Calculated properties

According to r2SCAN+D3(BJ), a neutral thorium vacancy defect (next to 4 Ga and 8 Si) in ThGaSi [No. 119] (30-atom supercell, referenced to the pure elements) (remark: doubtful: it includes the strain energy of another functional's geometry) has a defect formation enthalpy ΔH$_{f}$ of 3.7 eV.
According to r2SCAN+D3(BJ), ZrCl$_{4}$ [No. 13] (remark: doubtful) has a CBM effective mass of 3.14 m0.